Calculated properties

Q: What does rev-vdW-DF2 give for the band of the O-H stretch of OH bonded to Ta (3 modes per cell) at the reacting site before the step Ta-O-H* + HfCl4 → Ta-O-HfCl3* + HCl (earlier: TaCl5 binds at O-H and loses Cl as HCl, then H2O replaces the grafted group's Cl with OH, releasing HCl (four times)) on (101)-oriented alpha-cristobalite SiO2 with 4.9 Q3 Si-OH surface sites per nm² (cell area 1.6 nm²) (remark: not checked against measurements)?
A: The per-cell infrared absorption intensity for light polarized normal to the surface is 83 km/mol.